First-principles data

| Compound | Symmetry | Case | Theory | Result |
|---|---|---|---|---|
| MgCu$_2$SbS$_4$ | I$\bar{4}$2m | - | r²SCAN+D3(BJ)+SOC | electronic density of states near the Fermi level (within about 0.4 eV) 0.311 states/eV per atom |
| Y$_2$CrAgC | P4/mmm | $\mathrm{Zr_{Y}}$ defect, 1 in 12 | DFT-PBEsol | electronic density of states near the Fermi level (within about 0.4 eV) 0.607 states/eV per atom; spin polarization near the Fermi level -18.83 %; net spin magnetisation per cell 13.32 μ_B; maximum local spin moment 1.929 μ_B |
| AuCu$_4$ | Immm | $\mathrm{V_{Cu}}^{×}$ defect (next to 1 Au and 11 Cu), 35-atom cell | r²SCAN+SOC | electronic density of states near the Fermi level (within about 0.4 eV) 0.288 states/eV per atom |
| TiCoCuAl | F$\bar{4}$3m | - | r²SCAN+SOC | electronic density of states near the Fermi level (within about 0.4 eV) 0.724 states/eV per atom |